compound  case  functional  remark  depth of the bulk conduction band minimum below the mean vacuum level of the two faces [eV]
free-standing (101) slab of tetragonal (P42/nmc) HfO2 with 4 cation layers  indexed on a 3.6 × 3.6 × 5.2 Å cell, bare  one-shot HSE06 on r²SCAN+rVV10 orbitals and geometries  not checked against measurements; the k-mesh can miss a band edge  2.05